Calculated properties

We ran r2SCAN+rVV10 with independent particles and HSE06's gap, at long wavelengths on tetragonal Sn$_{2}$AlLiAs$_{4}$ (I$\bar{4}$) and found that its static birefringence Δn (IPA) is 0.015 and its static refractive index in the independent-particle approximation is 3.21.

When cubic PtSeS (F$\bar{4}$3m) is calculated with r2SCAN+rVV10, the hole effective mass in the heaviest direction is 2.542 m_0, the VB1–VB2 splitting at the VBM is 0.24 eV and the limited electron density-of-states effective mass is 0.74 m_0.

When orthorhombic CaI$_{3}$SCN (Pmn2$_{1}$) is calculated with r2SCAN+rVV10, the magnetic moment per atom is 0.00 Bohr magnetons per atom.

We ran r2SCAN+rVV10 on monoclinic VNa$_{3}$SeS$_{3}$ (P2$_{1}$) and found that its volume is 22.1 Å^3/atom.